First-principles data

TiWC2 [#160] by HSE06 hybrid DFT (remark: without LO-TO splitting) => top optical phonon 779 cm⁻¹
In3BP4 [#38] by DFT (PBEsol) (remark: without LO-TO splitting) => top optical phonon 594 cm⁻¹
V2WRh [#123] by vdW-DF-cx (remark: without LO-TO splitting) => top optical phonon 290 cm⁻¹
CdPbF6 [#148] by DFT (PBEsol) (remark: without LO-TO splitting) => top optical phonon 521 cm⁻¹
Co2B [I4/mcm], +1.6% biaxial strain in the (001) plane, other dimensions held by DFT (PBEsol) (remark: without LO-TO splitting) => top optical phonon 488 cm⁻¹
Ta2RuAl [#71] by MACE-MPA-0 (machine-learned potential) (remark: without LO-TO splitting) => top optical phonon 258 cm⁻¹
RaSnF6 [R-3] by r²SCAN+D3(BJ) (remark: without LO-TO splitting) => top optical phonon 574 cm⁻¹
PtNi2Si4 [#166], at 3 GPa by MACE-MPA-0 (machine-learned potential) (remark: without LO-TO splitting) => top optical phonon 366 cm⁻¹